First-principles data

Formula	Space group	System	Functional	Maximum power factor per unit relaxation time (PF/τ) at 300 K [×10¹⁰ W/(m K² s)]	Maximum power factor per unit relaxation time (PF/τ) at 600 K [×10¹⁰ W/(m K² s)]	Maximum power factor per unit relaxation time (PF/τ) at 900 K [×10¹⁰ W/(m K² s)]
rocksalt BaSe	No. 225	p-type transport	r2SCAN + SOC	21	54	86